Calculated properties

crystal; case; theory; remark; number of contacts from film Zr to electrode Rh, normalized by interface area [per nm²]; shortest contact distance between film Zr and electrode Rh atoms [Å]; interatomic distance averaged over Zr(film)···Rh(electrode) contacts [Å]; number of contacts from film Hf to electrode Rh, normalized by interface area [per nm²]; shortest contact distance between film Hf and electrode Rh atoms [Å]; interatomic distance averaged over Hf(film)···Rh(electrode) contacts [Å]
a shorted capacitor of polar (Pca21) Hf0.5Zr0.5O2 (001) between RhAl(110) electrodes; 8 cation planes thick, ordered alloy, CsCl-type RhAl strained to fit the film, abrupt single-domain model, polarization counted from cubic fluorite, at the interface that the polarization points away from; r²SCAN+rVV10; not checked against measurements; 5.0; 2.67; 3.23; 3.8; 2.71; 3.08